RPBE//rev-vdW-DF2 run on loss of one H atom from adsorbed H2O to the Mo(110) surface, leaving OH* and H*, at a bromine precoverage of 6.2 atoms per nm², 1.12 nm² surface supercell finished: activation barrier relative to the adsorbed reactant = 0.72 eV, reverse activation barrier from the separately adsorbed products = 1.65 eV, ΔEa,app (covered − clean), with gas-phase reference states = 0.29 eV